First-principles data

r2SCAN+rVV10 run on Cs3K2AuBi2 [R-3m] finished: field gradient Vzz (Au) = -46.0 ×10²¹ V/m², field gradient's asymmetry (Au) = 0.00
r2SCAN run on Er3Si5/AlN(0001) Schottky contact finished: interface energy = 0.66 J/m²
r2SCAN run on CuBSeS [I2_12_12_1] finished: hole polaron mass = 0.86 m_e
r2SCAN run on NaPr2IrO6 [P2_1/c] finished: rms displacement at 298 K (Na, a) = 0.090 Å, rms displacement at 298 K (Na, b) = 0.085 Å, rms displacement at 298 K (Na, c) = 0.082 Å, rms displacement at 298 K (Pr, a) = 0.083 Å, rms displacement at 298 K (Pr, b) = 0.071 Å, rms displacement at 298 K (Pr, c) = 0.079 Å
r2SCAN run on Y2AuAl2 [P4/mbm], 197Au Mössbauer spectrum finished: quadrupole splitting (Au) = 0.35 mm/s, field gradient Vzz (Au) = 3.29 ×10²¹ V/m², field gradient's asymmetry (Au) = 0.00
r2SCAN+rVV10 run on AuIrF6 [P-1] finished: quadrupole coupling size (Ir) = 551 MHz, highest NQR line (Ir) = 302 MHz
HSE06 with spin–orbit coupling run on BiScS3 [R3c] finished: undoped Seebeck coefficient (a, 900 K) = 279 μV/K, undoped Seebeck coefficient (c, 900 K) = -168 μV/K
r2SCAN run on Ba2Sr4Ca3 [C2/m] finished: net magnetic moment = 0.01 μB per atom
r2SCAN with spin–orbit coupling run on LaCo2Ni3 [Cmmm] finished: orbital moments (spins along a, La) = -0.016 μB, orbital moments (spins along b, La) = -0.013 μB
r2SCAN run on Sr5Zn3 [P4/mmm] finished: plasma frequency = 3.41 eV, rms Fermi velocity = 5.00 ×10⁵ m/s, resistivity times mean free path = 24.0 ×10⁻¹⁶ Ω m², lowest plasma frequency = 2.65 eV, highest plasma frequency = 3.73 eV, resistivity times mean free path along best axis = 19.1 ×10⁻¹⁶ Ω m²
HSE06 with spin–orbit coupling run on Ba2SrBN3 [P4/mmm] finished: undoped Seebeck coefficient with scattering by density of states (900 K) = -976 μV/K
r2SCAN with spin–orbit coupling run on Sr3Fe2MoO9 [P-3m1] finished: magnetic anisotropy energy = 0.020 meV per magnetic atom